Formula & Space group & Functional & Average Bader volume per Na atom [Å3] & Average Bader volume per Bi atom [Å3] & Average Bader volume per O atom [Å3] \\
\hline
ilmenite sodium bismuthate & R$\bar{3}$, #148 & DFT (r2SCAN) & 8.6 & 13.2 & 16.6 \\